| Crystal | Space group | Case | Method | Remark | Result | observed |
|---|---|---|---|---|---|---|
| YAG (Y3Al5O12) | - | In_Y | DD-RSH-CAM | a charge may not be stable; the carriers may be the host's own; the host's gap may be too wide | trap level Et − Ev (+2/+1) 1.60 eV; trap depth Ec − Et (+2/+1) 6.49 eV | - |
| sapphire (Al2O3) | - | Co_i, most stable geometry for each charge state | DD-r2SCAN | not checked against measurements | trap level Et − Ev (+2/+1) 4.83 eV; pressure coefficient of the energy separation from the VBM up to the (+2/+1) level -13 meV/GPa; pressure coefficient of the energy separation from the (+2/+1) level up to the CBM 63 meV/GPa | - |
| zinc-blende Ge0.5Si0.5 | - | Na_i | HSE06 + a hydrogenic model with r2SCAN's band mass | a lower state may be missing; this method missed its lab check | trap level Et − Ev (+1/0) 1.07 eV; trap depth Ec − Et (+1/0) 0.02 eV | - |
| free-standing 2H-MoSe2 monolayer with Mn at the Mo site | - | - | rev-vdW-DF2 | its spin or shape changed in this method; such values missed their lab check | trap level Et − Ev (+1/0) 0.46 eV; trap depth Ec − Et (+1/0) 1.04 eV; absolute (+1/0) transition level (vacuum level = 0) -5.08 eV; trap level Et − Ev (0/-1) 1.28 eV; trap depth Ec − Et (0/-1) 0.22 eV; absolute (0/-1) transition level (vacuum level = 0) -4.26 eV | - |
| F_Se in free-standing monolayer 1T-SnSe2 | - | - | dielectric-dependent range-separated hybrid r2SCAN | a shallow level, mostly set by the cell's size; depends on the cell's size; such values missed their lab check | trap level Et − Ev (+1/0) 1.61 eV; trap depth Ec − Et (+1/0) 0.76 eV; absolute (+1/0) transition level (vacuum level = 0) -5.44 eV | - |
| α-quartz SiO2 | - | (O_i + P_Si) complex, most stable geometry for each charge state | r²SCAN | not checked against measurements | trap level Et − Ev (+1/0) 1.75 eV; pressure coefficient of the energy separation from the VBM up to the (+1/0) level 0 meV/GPa; pressure coefficient of the energy separation from the (+1/0) level up to the CBM 93 meV/GPa | - |
| zinc-blende ZnSe | F-43m | Ti on Zn's site | HSE | less sure for a partly filled d or f shell; the host's gap may be too narrow; this method missed its lab check | trap level Et − Ev (+2/+1) 0.31 eV; trap depth Ec − Et (+2/+1) 2.11 eV; trap level Et − Ev (+1/0) 1.38 eV; trap depth Ec − Et (+1/0) 1.04 eV | ZnSe (F-43m): defect level above the valence band = 1.75 eV (for Ti, donor (0/+), substitutional on cation site) |
| InGaZnO4 | P2/m | (O_i + Hf_In) complex, cation-ordered cell, minimum-energy defect configuration for every charge state | DD-r2SCAN | its two charges lie on unlike sites or axes; not checked against measurements | trap level Et − Ev (+1/-1) 2.98 eV; pressure coefficient of the energy separation from the VBM up to the (+1/-1) level -22 meV/GPa; pressure coefficient of the energy separation from the (+1/-1) level up to the CBM 45 meV/GPa | - |
| hexagonal La2O3 | - | F_i | DD-RSH-CAM | a lower state may be missing; r2SCAN misplaces the host's 4f levels; a charge may not be stable; the host's gap may be too wide; the guest may have taken a host atom's site; this method missed its lab check | trap level Et − Ev (+3/+2) 1.10 eV; trap depth Ec − Et (+3/+2) 5.18 eV; trap level Et − Ev (+2/+1) 1.27 eV; trap depth Ec − Et (+2/+1) 5.01 eV | - |
| ZnO | - | Fe_i | r2SCAN with HSE06 band edges | a lower state may be missing; less sure for a partly filled d or f shell; the host's gap may be too narrow | trap level Et − Ev (+2/+1) 2.20 eV; trap depth Ec − Et (+2/+1) 0.34 eV | - |
| ordered Hf0.5Zr0.5O2 | Pc | S_O, ordered phase of the alloy, minimum-energy defect configuration at each q | DD-r2SCAN | its two charges lie on unlike sites or axes; not checked against measurements | trap level Et − Ev (0/-1) 5.82 eV; pressure coefficient of the energy separation from the VBM up to the (0/-1) level 17 meV/GPa; pressure coefficient of the energy separation from the (0/-1) level up to the CBM -4 meV/GPa | - |
| GaAs | - | Ru_i | r2SCAN with HSE06 band edges | a lower state may be missing; spin-orbit coupling matters here, and is left out; less sure for a partly filled d or f shell; a charge may not be stable | trap level Et − Ev (+2/+1) 0.24 eV; trap depth Ec − Et (+2/+1) 1.12 eV | - |
| polar orthorhombic ZrO2 | - | substitutional vanadium impurity at the zirconium site | HSE | less sure for a partly filled d or f shell; the host's gap may be too narrow; this method missed its lab check | trap level Et − Ev (+1/0) 1.86 eV; trap depth Ec − Et (+1/0) 3.67 eV; trap level Et − Ev (0/-1) 2.58 eV; trap depth Ec − Et (0/-1) 2.95 eV; trap level Et − Ev (-1/-2) 4.39 eV; trap depth Ec − Et (-1/-2) 1.14 eV | - |
| m-HfO2 | - | C_i | r2SCAN with HSE06 band edges | a lower state may be missing; a charge may not be stable; the host's gap may be too narrow | trap level Et − Ev (+2/+1) 3.32 eV; trap depth Ec − Et (+2/+1) 2.36 eV; trap level Et − Ev (+1/0) 3.54 eV; trap depth Ec − Et (+1/0) 2.15 eV | - |
| tetragonal PbTiO3 | - | Ta_i | DD-RSH-CAM | a lower state may be missing; spin-orbit coupling matters here, and is left out; a less sure level; less sure for a partly filled d or f shell; an unsure finite-size correction; the guest may have taken a host atom's site; this method missed its lab check | trap level Et − Ev (+5/+4) 2.01 eV; trap depth Ec − Et (+5/+4) 1.87 eV | - |
| ferroelectric LiTaO3 | - | In_Ta | r2SCAN with HSE06 band edges + a polaron self-interaction correction | the host's gap is unsure; the carriers probably lie mostly on the host's atoms | trap level Et − Ev (+2/-1) 1.03 eV; trap depth Ec − Et (+2/-1) 4.41 eV; trap level Et − Ev (-1/-2) 1.40 eV; trap depth Ec − Et (-1/-2) 4.03 eV | - |